Computed values

| Crystal | Symmetry | System | Method | Remark | Result |
|---|---|---|---|---|---|
| PSG with a 1:8 P:Si atomic ratio (modeled as Si₃₂P₄O₇₄) | - | reaction Si-O + HBr → Si-Br + H-O of one molecule with one Si-O bond, at one 1.61 Å bond picked as typical, with the attacked Si bonded to 4 O, and the leaving O to 2 Si at an angle of 162° to the bond | rev-vdW-DF2 on r2SCAN+rVV10 geometries | the same calculation in r2SCAN+rVV10 missed its lab check on reaction energies; the glass is a bond-switching model; the attacked bond doesn't fully break | reaction energy (from the free gas and the empty glass, negative if favourable) 1.21 eV |
| 3C-carborundum | F4̄3m | boron incorporated on the silicon sublattice (B_Si) | DFT-HSE06 | - | distance from the B atom to its nearest neighbour, C (charge 0) 1.74 Å; displacement of the B atom from the lattice site (charge 0) 0.02 Å |
| zinc-blende AlAs | F-43m | vacancy of Al next to a vacancy of As, charge -2, atom: As with 3 Al at 2.40 to 2.42 Å, 2.2 Å from the defect | DFT-r2SCAN | the vacancy's electrons may be shared out unevenly | Bader charge of As (ground state) -1.81 e; change in the Bader charge of As (from the perfect crystal) 0.18 e |
| a-In-Ga-O (cation ratio In:Ga = 3:1) | - | hydroxyl's O at an O vacancy holding two H (charge +2) | LAK ΔSCF on r2SCAN geometries | a learned potential made the glass; without the cell's charged background, about 0.2 eV higher per unit of positive charge; some sites include a lasting rearrangement of the glass | core-level O 1s binding-energy shift (relative to its element's mean in the defect-free film, mean over 4 sites) 1.87 eV; core-level O 1s binding-energy shift (relative to its element's mean in the defect-free film, lowest of 4 sites) 1.45 eV; core-level O 1s binding-energy shift (relative to its element's mean in the defect-free film, highest of 4 sites) 2.56 eV |
| SiO2 on Si3N4 (model 2) | - | mean line of the regular Si atoms inside the amorphous SiO2 in a stack | HSE06 ΔSCF | one small model of the interface; the frozen core made Si's shifts 12% too large in test molecules; includes this model's interface dipole | core-level Si 2p binding-energy shift (relative to the mean line inside the amorphous Si3N4) 1.93 eV |
| gadolinium-doped tetragonal Hf₀.₅Zr₀.₅O₂ (space group P42/nmc) with Gd on 6.25% of its cation sites and compensating vacancies on 1.56% of its O sites | - | clamped to the polar phase's (001) plane at +1% biaxial strain, in its own lowest orientation, one quasi-random Hf15Zr15Gd2O63 cell | DFT-PBEsol | the same calculation in r2SCAN+rVV10 missed its lab check; the tetragonal cell is distorted, and is tetragonal only on average | mean static permittivity (at fixed strain) 31.8; static permittivity normal to the film (at fixed strain, with its fourfold axis in the film's plane) 37.9; lowest principal static permittivity (at fixed strain) 22.3; middle principal static permittivity (at fixed strain) 34.6; highest principal static permittivity (at fixed strain) 38.5 |
| clean monoclinic WO₃(001) | - | ordered monolayer of the sulfonic acid C10H5F17O3S (R-SO3H → RSO3* + H*, R = 1H,1H,2H,2H-perfluorodecyl, H* on a surface anion), 3.69 molecules per nm², 2 per cell | rev-vdW-DF2 | this kind of calculation missed its lab check; protons moved, so the layer isn't quite the equation's product | monolayer thickness (from the uncoated surface's top atom to the molecules', not counting H) 14.5 Å |
| amorphous In-Ga-Zn-O (In:Ga:Zn = 10:1:1) | - | O atom (bonded to 4 In; 2.65 Å from the defect) at an O vacancy holding one H (charge -1; as H on metal; the missing O was bonded to 3 In; nearest metals In at 2.1 Å, In at 2.2 Å, In at 2.3 Å, In at 2.6 Å and In at 3.6 Å) | LAK on r2SCAN geometries | such values missed their lab check; a learned potential made the glass; it may ionize in a larger cell; metals trap two of the electrons, and in HSE06 such forms are almost never as stable as charge +1 | quadrupole coupling C_Q of ¹⁷O 1.71 MHz |
| α-cristobalite SiO2(101) with 4.9 single silanols per nm² | - | reaction O-Hf(C5H5)(NMe2)2* → O-Hf(C5H5)(NMeCH2)* + HNMe2 (hydrogen transfer between ligands; following O-H* + HfCp(NMe2)3 → O-Hf(C5H5)(NMe2)2* + HNMe2; the grafted Hf is bonded to one O of the surface), 1.63 nm² cell | HSE06-D3(BJ)//r2SCAN+rVV10 | not checked against measurements | activation barrier 1.53 eV; reverse barrier (from the adsorbed products) 0.84 eV |
| monoclinic hafnium dioxide | - | cobalt incorporated on the hafnium sublattice (Co_Hf), net spin 5 μB at charge 0 and 4 μB at charge -1 | DFT-r2SCAN | the same atoms are lower as another defect; the spin is unsure; such values missed their lab check | emission width at 0 K (electron capture at charge 0) 0.46 eV |
| gas-phase reaction InEtCl2 → InHCl2 + C2H4 | - | - | transition-state theory on ωB97M-V//PBE0-D3(BJ) | not checked against measurements | log10 of the high-pressure rate constant in s⁻¹ (200 °C) -10.4; log10 of the high-pressure rate constant in s⁻¹ (300 °C) -6.3; log10 of the high-pressure rate constant in s⁻¹ (400 °C) -3.4 |
| low-density amorphous InGaZnO₄ (4.75 g/cm³) | - | Zn atom (bonded to 4 O; 3.42 Å from the defect) at an O vacancy (charge 0; the missing O was bonded to 3 In and 1 Ga; nearest metals In at 1.6 Å, In at 2.2 Å, In at 2.5 Å, Ga at 2.6 Å and Zn at 3.4 Å) | HSE06 on r2SCAN geometries | such values missed their lab check; a learned potential made the glass; the sign means little, as η is near 1 | quadrupole coupling C_Q of ⁶⁷Zn 15.3 MHz |
| adsorption structure of CF₂ on bare, non-hydroxylated β-Mo₂N(001) | - | coverage 0.69 per nm², intact | rev-vdW-DF2 | the surface is metastable, as it has a lower form; at best metastable, as a reacted form is lower in r2SCAN+rVV10; a bond of the surface opens | shortest bond from adsorbate C to surface Mo 2.12 Å |
| gaseous IrF3 | - | name: iridium trifluoride | B2GP-PLYP-D3(BJ)//ωB97X-D3(BJ) | the singlet is spin-contaminated, so the true gap is probably about twice this | electronic energy of the singlet relative to the triplet 0.39 eV |
| elementary step Si₂H₆* + Br* → SiH₃SiH₂* + HBr* on TiSi(210) with Si termination (b < c < a setting) | - | - | r2SCAN+rVV10//rev-vdW-DF2 | not checked against measurements; an adsorbate has partly split | reaction energy (each species adsorbed separately) 0.96 eV |
| gaseous InH3(NH3) | - | - | PBE0-D3(BJ) | - | dipole moment 4.67 D; HOMO energy -7.31 eV; calculated HOMO-LUMO gap 6.35 eV; zero-point energy 146.1 kJ/mol; standard entropy at 298 K 302 J/(mol K); harmonic wavenumber of the strongest infrared band 1760 cm-1 |
| isolated neutral Cl–Re diatomic system | - | lowest electronic state found | scalar-relativistic r2SCAN | - | highest occupied orbital energy (1.3 Å apart) -3.94 eV; highest occupied orbital energy (1.4 Å apart) -4.16 eV; highest occupied orbital energy (1.5 Å apart) -4.67 eV; highest occupied orbital energy (1.6 Å apart) -4.82 eV; highest occupied orbital energy (1.8 Å apart) -4.79 eV; highest occupied orbital energy (2 Å apart) -4.77 eV |
| monoclinic P21/c HfO₂ co-doped with La (6.25%) and W (3.12%) on the cation sublattice | - | stress-free, one quasi-random Hf29La2WO64 cell | r2SCAN+rVV10 | not checked against measurements | energy relative to the polar Pca21 phase -21.9 meV per formula unit |
| the gas-phase dissociative electron attachment e⁻ + AgCl(C2H4) → AgCl⁻ + C2H4 | - | - | PBE0-D3(BJ)//ωB97X-D3(BJ) | not checked against measurements | thermochemical threshold energy at 0 K -0.38 eV |
| a-In-Zn-O (cation ratio In:Zn = 1:2) | - | nearest metal to an H on metal at an O vacancy holding one H (charge +1) | LAK ΔSCF on r2SCAN geometries | not checked against measurements; a learned potential made the glass; some sites include a lasting rearrangement of the glass | scatter (1σ) of the core-level Zn 2p binding-energy shift (over 5 sites where that is Zn) 0.20 eV |
| wurtzite AlN with La on 25% of the cation sites, with the dopants confined to every second basal plane | - | stress-free, Al36La12N48 cell | r2SCAN+rVV10 | - | effective coordination number of Al 3.8; mean bond length of Al 1.934 Å; effective coordination number of La 3.9; mean bond length of La 2.297 Å; effective coordination number of N 3.3; mean bond length of N 1.958 Å |
| amorphous In-Ga-Zn-O (In:Ga:Zn = 5:1:6) | - | O atom (of a hydroxyl; neighbours Zn at 2.09 Å (which has 4 O), In at 2.32 Å (6 O), In at 2.39 Å (5 O); H at 0.968 Å; 0.97 Å from the defect) at interstitial H (charge +1; as a hydroxyl; nearest metals Zn at 2.6 Å, In at 2.7 Å, In at 2.7 Å, In at 2.9 Å and Zn at 2.9 Å) | DFT-r2SCAN | such values missed their lab check; a learned potential made the glass | quadrupole coupling C_Q of ¹⁷O -6.85 MHz; field-gradient asymmetry η 0.41 |
| Sn-O bond breaking by H2O in the water-solvated Sn(OH)₃-OSn(OH)₃ cluster model of SnO₂ | - | 2 further explicit waters, in pure water, hydrolysis | LC-ωPBE-D3(BJ)/SMD//B3LYP-D4 | this method missed its lab check; includes the metal's uptake of water; the metal may hold too few waters; forms with a further bridge, which can be much lower, were left out | Gibbs energy of the reactant complex relative to the separated reactants (25 °C) -68.5 kJ/mol; Gibbs energy of the product complex relative to the separated reactants (25 °C) -27.9 kJ/mol |
| the gas-phase reaction Hf(NMe2)(OMe)3 → HfH(OMe)3 + MeN=CH2 | - | - | transition-state theory on ωB97M(2)//PBE0-D3(BJ) | not checked against measurements; the saddle lies below the separated products | log10 of the high-pressure rate constant in s⁻¹ (200 °C) -7.6; log10 of the high-pressure rate constant in s⁻¹ (300 °C) -4.1; log10 of the high-pressure rate constant in s⁻¹ (400 °C) -1.6 |
| elemental silicon (Si) | Fd3̄m | periodically ordered alloy containing 1 Ti_Si per 16 Si lattice sites, neutral Si15Ti cell of symmetry F-43m, in shear on (111) along [11-2], other stresses relaxed | RPBE | - | true shear stress (at 19.2% shear strain) 5.20 GPa; true shear stress (at 21% shear strain) 5.16 GPa; true shear stress (at 22.8% shear strain) 5.07 GPa; true shear stress (at 24.5% shear strain) 4.91 GPa |
| a-In-Ga-O (cation ratio In:Ga = 1:1) | - | Ga atom (bonded to 6 O; 2.77 Å from the defect) at interstitial H (charge +1; as a hydroxyl; nearest metals Ga at 2.4 Å, In at 2.7 Å, Ga at 2.8 Å, In at 2.9 Å and In at 3.1 Å) | LAK on r2SCAN geometries | such values missed their lab check; a learned potential made the glass; includes a lasting rearrangement of the glass | quadrupole coupling C_Q of ⁷¹Ga -25.3 MHz |
| amorphous In-Ga-Zn oxide (In:Ga:Zn = 2:1:2) | - | O atom (bonded to 2 In, 1 Ga and 1 Zn; 2.71 Å from the defect) at an O vacancy holding one H (charge +1; as H on metal; the missing O was bonded to 2 Ga and 1 Zn; nearest metals Ga at 1.8 Å, Zn at 2.1 Å, Ga at 2.3 Å, Zn at 2.9 Å and In at 3.2 Å) | DFT-r2SCAN | such values missed their lab check; a learned potential made the glass | quadrupole coupling C_Q of ¹⁷O -2.56 MHz; field-gradient asymmetry η 0.64 |
| zincblende indium monophosphide | - | phosphorus–indium divacancy (V_P–V_In), charge +1, spin 1/2, about Cs symmetry, nucleus: P with 4 In at 2.55 to 2.57 Å, 4.07 Å from the atom with the most spin | DFT-HSE06 | - | net spin on the atom (in its Voronoi cell) 0.040 electrons; net s spin on the atom (in its PAW sphere) 0.002 electrons; net p spin on the atom (in its PAW sphere) 0.023 electrons |
| product complex of the gas-phase reaction MoF6 + Si(OH)(NH2)3 → Mo(OSi(NH2)3)F5 + HF | - | singlet; second reactant: a molecular model of a silanol on nitride; surface modeled: silicon nitride | PBE0-D3(BJ)//ωB97X-D3(BJ) | not checked against measurements | enthalpy at 298 K relative to the separated reactants -86.5 kJ/mol |
| a-In-Zn-O (cation ratio In:Zn = 1:3) | - | In atom (bonded to 6 O at 2.13 to 2.25 Å), defect-free, quenched sample 1 | r2SCAN with semicore states | such values missed their lab check, which had only other elements; a learned potential made the glass | quadrupole coupling C_Q of ¹¹⁵In -71 MHz |
| B1 magnesium monoxide | - | arsenic incorporated on the magnesium sublattice (As_Mg), charge +3, no free-carrier scattering, 1e20 defects/cm³ | PBEsol (partly with r2SCAN force constants) + T-matrix and Boltzmann transport | the same calculation in r2SCAN missed its lab check on dopants that give free carriers; the defect's scattering is probably a little low | lattice thermal conductivity at 300 K (with only the defect's force-constant change) 43.0 W/(m K) |
| SiHCl₂_ad on the Si termination of tetragonal MoSi₂(112) already bearing O adatoms at an areal density of 12.1 nm⁻² | - | 1.24 nm² cell | rev-vdW-DF2 | the surface itself rearranges; the layer has a lower arrangement that the search missed; may include a further rebuilding of the surface | net Bader charge on the adsorbate -0.22 e; work function change on adsorption -0.03 eV; highest harmonic wavenumber of the adsorbate 2194 cm-1 |